Computed values

GaAl₂B₂N₅ [Cm, No. 8], +2% strain applied along the [001] axis by PBEsol -> electron effective mass 0.41 m_0
CuBiBr₂I₂ [P2/m, No. 10], pressure: 1.5 GPa by PBE+D3(BJ) (remark: doubtful) -> electron effective mass 0.45 m_0
SrSnS₃ [P6₃mc, No. 186] by PBE (remark: doubtful: the gap is so narrow that the bands may be inverted) -> electron effective mass 0.71 m_0
BaSr₂MgGe₂O₈ [P3̄m1, No. 164], -3% equibiaxial strain in (0001) by PBE+D3(BJ) -> electron effective mass 0.39 m_0
B₃PAs₂ [Imm2, No. 44] by PBEsol (remark: doubtful) -> electron effective mass 0.30 m_0
HfTi2SiO8 [Pmmm], at 5 GPa by r2SCAN -> electron effective mass 1.05 m_0
Lu₄Ti₃O₁₂ [R3̄, No. 148], -3% equibiaxial strain in (0001) by mBJ (remark: doubtful) -> electron effective mass 2.98 m_0
Li₂NbBiO₆ [R3, No. 146], (0001) in-plane biaxial strain of -1.5%, no out-of-plane cell relaxation by PBE -> electron effective mass 0.65 m_0
Na₃AgH₄O₄ [Cm, No. 8], -2.25% [010] uniaxial strain, lateral dimensions fixed by PBEsol -> electron effective mass 0.41 m_0
Sr₂TiPbO₆ [Amm2, No. 38] by LDA+U (remark: doubtful) -> electron effective mass 0.85 m_0
cubic perovskite NaTaO₃, +3% [110]/[001] shear strain by vdW-DF-C09 -> electron effective mass 0.39 m_0
Ge₂ZnO₃ [C2/m, No. 12] by r2SCAN (remark: doubtful) -> electron effective mass 0.66 m_0
Sc₂CH₂ [I4̄m2, No. 119] by rev-vdW-DF2 -> electron effective mass 2.11 m_0
14H-SiC [P3m1], -3.6% biaxial strain in the (0001) plane, other dimensions held by GFN1-xTB (tight binding) -> electron effective mass 0.63 m_0 [experimental value: unstrained SiC (α, P63mc): electron mass 0.6 m_e (averaged effective mass)]
ordered Ge₀.₂₅Si₀.₇₅O₂ [Cmmm, No. 65] by revTPSS -> electron effective mass 0.38 m_0
HfTi3O8 [C2/m] by PBE (remark: doubtful) -> electron effective mass 0.92 m_0